Calculated properties

reduced-density amorphous InGaZnO4 (ρ = 5.24 g cm⁻³), O atom (neighbours Zn at 1.90 Å (which has 3 O), Ga at 1.96 Å (5 O), In at 2.23 Å (5 O), In at 2.49 Å (5 O); 3.26 Å from the defect) at an O vacancy (charge +2; the missing O was bonded to 1 Ga and 2 Zn; nearest metals Zn at 2.1 Å, Zn at 3.1 Å, Zn at 3.3 Å, Zn at 3.4 Å and In at 3.4 Å), broadening of 1 eV, energy axis shifted so the ZnO peak matches experiment; r²SCAN with a full core hole (remark: such values missed their lab check; a learned potential made the glass; includes a lasting rearrangement of the glass); O K-edge XANES onset energy at σ = 0.25 Mb: 531.47 eV; centroid energy of the O K-edge absorption spectrum between 528 and 548 eV: 538.55 eV; photon energy of the 1st of 2 absorption maxima at the oxygen K edge: 534.1 eV; hν at the 2nd of 2 O K-edge absorption maxima: 538.9 eV
In–O bond cleavage in InF2(H2O)-OIn(OH)2(H2O) (a cluster model of In2O3) by HF together with H3O⁺ in aqueous solution, 3 additional explicit water molecules, 1 M preassociated etchant, incoming ligand binds to the metal first; ωB97M-V/SMD//B3LYP-D4 (remark: this method missed its lab check; rough, as its top isn't a saddle; the metal has fewer neighbors than in many solids, so may react far more easily than its film; the metal may hold too few waters; ωB97M-V's barriers on metals are below measured ones; forms with a further bridge, which can be much lower, were left out); ΔG‡ component at 25 °C from the electronic energy in vacuum: 19.9 kJ mol⁻¹; solvation contribution to the Gibbs free energy of activation (implicit solvent, 25 °C): 37.2 kJ mol⁻¹; zero-point vibrational energy (ZPVE) contribution to the Gibbs energy of activation at 25 °C: 4.7 kJ mol⁻¹; thermal enthalpy part of the Gibbs energy barrier at 25 °C: -4.5 kJ mol⁻¹; entropic barrier −TΔS‡ at 25 °C: 9.2 kJ mol⁻¹
gas-phase dissociative electron attachment e⁻ + SnF(dmamp) → Sn(dmamp) + F⁻, dmamp: 1-dimethylamino-2-methyl-2-propoxo; ωB97M-V//ωB97X-D3(BJ) (remark: not checked against measurements); 0 K thermochemical threshold energy: 2.20 eV
the gas-phase dissociation MoCp2Cl → MoCpCl + Cp; PBE0-D3(BJ)//ωB97X-D3(BJ) (remark: not checked against measurements); bond dissociation energy at 0 K: 3.49 eV
β-ZrF4(100) with one added ZrF4 unit, reaction Zr(PMe3)* + 4 F* → ZrF4(PMe3)(g) at the added Zr atom (originally bonded to 6 F), 1.54 nm² cell; rev-vdW-DF2//r²SCAN+rVV10 (remark: not checked against measurements; a state may be metastable); desorption energy (E_des) of the etch product: 1.85 eV
ruthenium monoaluminide (space group No. 221), Cl interstitial defect; r2SCAN (remark: not checked against measurements; may not be converged with the cell's size); ΔEf relative to the most stable Cl site (Ru-rich limit set by E_f = 0 for a native defect): 1.77 eV; ΔEf relative to the most stable Cl site (Al-rich limit set by E_f = 0 for a native defect): 2.42 eV; relative formation energy of Cl (most stable site = 0) at chemical potentials midway between the two limits: 1.94 eV
a Si dangling bond (backed by two Ge and one Si) near the interface of HfO2/SiO2 on Si0.75Ge0.25(001) strained to Si, 0.6 Å into the Si0.75Ge0.25 from interface 4, the lower (001) face of Si0.75Ge0.25 against SiO2, total charge 0, reaction: Si• + HF → Si-F + H; RPBE + transition-state theory with a kT/h prefactor (remark: one path at one site in one model; a route with other bond changes is lower; the released atom ends up bonded, not free; not checked against measurements); log10 of the ZPE-corrected forward rate constant in s⁻¹ at 125 °C: -2.9; log10 of the ZPE-corrected forward rate constant in s⁻¹ at 400 °C: 3.8; decadic logarithm of the ZPVE-corrected rate constant of the reverse reaction in s⁻¹ at 125 °C: -5.2; decadic logarithm of the ZPVE-corrected rate constant of the reverse reaction in s⁻¹ at 400 °C: 2.4
HfF4(100) with a single HfF4 unit added, added Hf atom (originally bonded to 6 F) carrying 2 Cl (the surface has 2 F fewer), simulation cell with a 1.52 nm² cross-section parallel to the surface; r²SCAN+rVV10; net Bader charge on the Hf atom: 2.76 e; sum of the Bader charges of the ligands: -1.23 e; Δz of the Hf atom (positive outward): -0.21 angstrom; bond length from the Hf atom to its nearest bonded surface atom: 1.96 angstrom; number of unbroken bonds between the Hf atom and the surface: 4